{"formula": "melt-quenched amorphous InGaZnO4 (quench rate 3 K/ps)", "case": "O atom (bonded to 2 In, 1 Ga and 1 Zn; 2.85 Å from the defect) at an O vacancy holding two H (charge 0; as two H on metals; the missing O was bonded to 2 In and 1 Ga; nearest metals Ga at 1.9 Å, In at 2.0 Å, In at 2.5 Å, Zn at 3.1 Å and Ga at 3.4 Å)", "xc": "r2SCAN", "remark": "such values missed their lab check; a learned potential made the glass", "C_Q(¹⁷O) [MHz]": 4.29, "EFG tensor asymmetry": 0.52}